rev-vdW-DF2 predicts that the Hf-V-Sn compound HfVSn (I4/mmm, no. 139) has a volume of 19.5 Å³/atom.
PBEsol gives the Sr-Pt-Au compound Sr4PtAu (P4/mmm, no. 123) a volume of 33.8 Å³/atom.
HISS+SOC predicts that Ba2LiAuAs2 (P-6m2) has a volume of 27.0 Å³/atom.
AM05 gives the lanthanum aluminum selenide LaAlSe2 (Pmn21, no. 31) a volume of 23.4 Å³/atom.